KNaCrO4 [P3m1] by DFT (r2SCAN) => average electron effective mass 8.50 m₀
rock salt lead telluride by HSE06+SOC => average electron effective mass 0.05 m₀ [measured: electron mass 0.21 m_e (halite, density-of-states)]
AmRb₂Te₃O₁₂ [R3̄m] by hybrid DFT (HSE06) => calculated minimum direct band gap 3.22 eV
Be₂MgKF₈ [P1̄] by DFT (r2SCAN) => volume magnetization μ_0M 0.079 T
Sn₂Rh₄YLa [P6̄m2] by DFT (r2SCAN) => Rh 4d electron count per atom (filled states) 8.5, mean energy of the filled rhodium 4d states measured from the Fermi level -2.18 eV, Sn 5s electron count per atom (filled states) 1.3, mean energy of the filled tin 5s states measured from the Fermi level -8.13 eV, Sn 5p electron count per atom (filled states) 2.6, mean energy of the filled tin 5p states measured from the Fermi level -3.35 eV
ordered Mg₂.₅Zn₀.₅Sn₂ [P4/mmm] by DFT (r2SCAN) => average QTAIM atomic volume of Mg 7.6 Å³, average QTAIM atomic volume of Zn 30.4 Å³, average QTAIM atomic volume of Sn 39.0 Å³
Ca2Ga5Sn [Cmcm] by DFT (r2SCAN) => Sn 5p electron count per atom (filled states) 3.3, mean energy of the filled tin 5p states measured from the Fermi level -2.72 eV
MnY₃K₄Te₈ [R3̄m] by r2SCAN+rVV10 => total DOS at the Fermi energy calculated with SOC 0.30 per eV per atom
Ti₂CoTe₄ [C2/m] by DFT (r2SCAN) => NN Ti–Te separation 2.70 Å, NN Co–Te separation 2.71 Å
La₂OS₂ [Cmc2₁] by DFT (r2SCAN) => average electron effective mass 0.71 m₀
PdBaTe [P6̄m2] by DFT (r2SCAN) => r2SCAN E_g w/o SOC 0.23 eV
GaCo₂Gd₆ [Immm] by DFT (r2SCAN) => average QTAIM atomic volume of Gd 24.1 Å³, average QTAIM atomic volume of Co 24.3 Å³, average QTAIM atomic volume of Ga 35.6 Å³